First-principles data

When SiC (phase not stated) is measured, the formation enthalpy is -0.338 eV/atom (298 K, marked uncertain). When SiC [P-6m2] is calculated with DFT-LDA, the ΔEf is -0.10 eV atom⁻¹. We ran DFT-LDA on Pb3GeSn2 [Imm2] (remark: doubtful: it includes the strain energy of another functional's geometry) and found that its ΔEf is 0.22 eV atom⁻¹. We ran SCAN on Mo4Nb2N3 [C2/m] (remark: doubtful: it includes the strain energy of another functional's geometry) and found that its ΔEf is -0.57 eV atom⁻¹. When rhombohedral LaBiO3 [R3c, #161] is calculated with GGA-PBE (remark: doubtful: it includes the strain energy of another functional's geometry), the ΔEf is -2.13 eV atom⁻¹. When trigonal Mo2TaN3 [P-3m1, #164] is calculated with SevenNet-l3i5 (machine-learned potential), the ΔEf is -0.47 eV atom⁻¹. When orthorhombic MnGe3S2Se2 [Imm2, #44] is calculated with MACE-MPA-0 (machine-learned potential), the ΔEf is -0.27 eV atom⁻¹. Experimentally, Si3N4 (β, P63) has a formation enthalpy of -827.8 kJ/mol. We ran PW91 on willemite-II Si3N4 and found that its ΔEf is -1.04 eV atom⁻¹. We ran GGA-PBE on WMo [Cmme] and found that its ΔEf is 0.00 eV atom⁻¹.